- amorphous In-Ga-Zn oxide (In:Ga:Zn = 2:1:3), O atom (bonded to 1 In, 1 Ga and 1 Zn; 2.49 Å from the defect) at interstitial H (charge -1; as H on metal; nearest metals Ga at 1.7 Å, Zn at 2.0 Å, Zn at 2.4 Å, Zn at 2.8 Å and Zn at 3.2 Å): r2SCAN (remark: such values missed their lab check; a learned potential made the glass; usually not the lowest form at this charge) nuclear quadrupole coupling constant C_Q of ¹⁷O 5.65 MHz, quadrupolar asymmetry 0.81
- gaseous V(SiH3)Cl3, name: trichloro(silyl)vanadium: binary-encounter-Bethe (BEB) theory on Hartree-Fock orbitals with an ωB97M-V threshold (remark: not checked against measurements; Hartree-Fock's electronic state may differ from DFT's) Maxwellian electron-impact ionization rate coefficient at Te = 2 eV 2.8e-16 m³/s, Maxwellian electron-impact ionization rate coefficient at Te = 3 eV 2.6e-15 m³/s, Maxwellian electron-impact ionization rate coefficient at Te = 5 eV 1.9e-14 m³/s, Maxwellian electron-impact ionization rate coefficient at Te = 10 eV 1.1e-13 m³/s
- Ni substituting for Mo at the (112)[1-10] symmetric tilt grain boundary in C11b MoSi2, 2.44 solute atoms per nm²: r2SCAN d_min(Ni-Si) 2.35 angstrom, d_min(Ni-Mo) 2.97 angstrom, Bader charge of the Ni solute -0.32 e, Δδn (normal expansion, relative to clean GB) -0.02 angstrom
- baddeleyite-type hafnium(IV) oxide, Al_Hf–H_i complex, charge -2, atom: Hf with 7 O at 2.07 to 2.32 Å and 1 H at 2.12 Å, 2.1 Å from the defect: r2SCAN ground-state q_Bader(Hf) 2.61 e, change in Hf Bader charge relative to the perfect crystal -0.04 e
- two-atom system of uncharged Al and Ar in free space, zero of energy at infinitely separated atoms, lowest electronic state obtained: scalar-relativistic Hartree-Fock (remark: not checked against measurements) interaction energy ΔE_int at 0.4 Å 1141.7 eV, interaction energy ΔE_int at 0.45 Å 831.6 eV, interaction energy ΔE_int at 0.5 Å 615.3 eV, interaction energy ΔE_int at 0.6 Å 359.1 eV, interaction energy ΔE_int at 0.7 Å 227.4 eV, interaction energy ΔE_int at 0.8 Å 154.0 eV
- initially unpassivated copper (100) surface with chlorine adsorbed to an areal density of 1.0 atoms/nm², reaction HCl(g) → Cl(surface) + 1/2 H2(g), cell area 1.01 nm²: r²SCAN+rVV10 (remark: this method missed its lab check) ΔEr averaged over coverage from 0 to this value -1.52 eV
- cobalt monoaluminide in #221, randomly distributed Co_Al substitutional defects, defect site fraction 11.8/100 overall, 24% on Al sites, spin-polarized with FM initial guess: PBEsol minimum Al–Al nearest-neighbor distance 2.77 angstrom, closest Al···Co contact 2.38 angstrom, minimum Co–Co nearest-neighbor distance 2.35 angstrom
- single Au adatom on Au(111) under 1.5% biaxial compressive strain: r²SCAN+rVV10 shortest interatomic distance to Au at the top of the lowest hopping barrier 2.64 angstrom, vertical distance above the clean surface's outermost atom at the saddle of the minimum-barrier hop 2.03 angstrom, q_Bader(TS), lowest-barrier hop -0.08 e, adatom local spin magnetic moment, magnitude, by Hirshfeld analysis at the saddle of the minimum-barrier hop 0.00 μB
- the gas-phase dissociation Si(GeH3)Cl3⁺ → SiCl3 + GeH3⁺: ωB97M-V//ωB97X-D3(BJ) (remark: not checked against measurements) reaction energy for dissociation at 0 K 1.47 eV
- CH3CH(CH3)CH3/γ-TiAl(110) (Al-terminated): RPBE//rev-vdW-DF2 (remark: the same calculation in rev-vdW-DF2 missed its lab check) Ead (negative = bound) 0.15 eV, E_f (vs. CH4(g), H2(g)) 2.52 eV
- uncovered (111) face of rhodium, F atom (bonded to Mo, and to Rh of the surface; one of 4 alike) of intact adsorbed MoF6, areal coverage of 1.01 per square nanometer: r²SCAN on r²SCAN+rVV10 geometries Bader atomic charge q(F) in the electronic ground state -0.61 e, q_Bader(F) with the core hole (hole charge included) -0.02 e, increase in the adsorbate's Bader electron population with the core hole (an overestimate of the charge transfer) 0.59, initial-state ΔBE(F 1s) range across like atoms (max − min) 0.55 eV
- HfZrO4 in P-1, Al on Hf's site, an ordered alloy: r²SCAN with HSE06 band edges + a polaron self-interaction correction (remark: a charge may not be stable; this method missed its lab check on levels) E_ZPL (electron capture, initial charge 0) 4.29 eV, relaxation energy for electron capture in charge state 0 1.22 eV, average phonon energy ⟨ħω⟩ for electron trapping at a defect of charge 0 53 meV, lower-bound Huang-Rhys factor for capture of an electron by the defect with charge 0 23.0, classical barrier for electron capture by multiphonon emission at a center of charge 0 1.93 eV, emission linewidth at room temperature for electron capture by the 0 charge state 0.68 eV